First-principles data

Q: What does B2GP-PLYP-D3(BJ)//ωB97X-D3(BJ) give for the gas-phase dissociation W(NtBu) → W + NtBu (remark: not checked against measurements; spin-contaminated; a ground state's spin is unsure)?
A: The ΔE$_{diss}$(0 K) is 5.82 eV.

Task: estimate the PBE0-D3(BJ)//ωB97X-D3(BJ) result for cleavage of the SiClI$_{2}$–Br bond in gas-phase SiClBrI$_{2}$ (remark: not checked against measurements).
Answer: ΔE$_{diss}$(0 K) 3.61 eV

Q: What does r2SCAN-D4//ωB97X-D3(BJ) give for the gas-phase dissociation Ti(NMe2)2(OH) → Ti(NMe2)2 + OH (remark: not checked against measurements)?
A: The ΔE$_{diss}$(0 K) is 5.18 eV.

Task: estimate the B2GP-PLYP-D3(BJ)//ωB97X-D3(BJ) result for the gas-phase dissociation AlCl3(C2H4) → AlCl2(C2H4) + Cl (remark: not checked against measurements).
Answer: ΔE$_{diss}$(0 K) 4.41 eV